We ran r2SCAN molecular dynamics on the recoil ejection of O from the surface of initially bare Al(111), then modified (added O: 14.5 per nm²) (kick along the outward normal to the O atom, which has 3 O-Al bonds to the surface and is outermost, 0.83 nm² cell at 0 K, one trajectory after a recoil of 11.43 eV) and found that its kinetic energy of the O along the normal (at 4.69 fs) is 9.84 eV, its kinetic energy of the O along the normal (at 10.04 fs) is 6.58 eV, its kinetic energy of the O along the normal (at 15.58 fs) is 4.15 eV, its kinetic energy of the O along the normal (at 24.03 fs) is 2.75 eV, its kinetic energy of the O along the normal (at 34.04 fs) is 2.02 eV and its kinetic energy of the O along the normal (at 43.59 fs) is 1.62 eV. When the recoil ejection of O from the surface of copper (111) (clean starting surface, added oxygen coverage 9.1 nm⁻²) (individual trajectory of oxygen recoiling perpendicularly outward from the very top of the slab, initial kinetic energy 6.88 eV, 3 O–Cu bonds to the surface, 0 K, 0.66 nm² cell) is calculated with r2SCAN molecular dynamics, the kinetic energy of the O along the normal (at 6.1 fs) is 5.49 eV, the kinetic energy of the O along the normal (at 13.59 fs) is 2.88 eV, the kinetic energy of the O along the normal (at 24.32 fs) is 1.47 eV, the kinetic energy of the O along the normal (at 35.96 fs) is 0.95 eV and the kinetic energy of the O along the normal (at 53.2 fs) is 0.62 eV.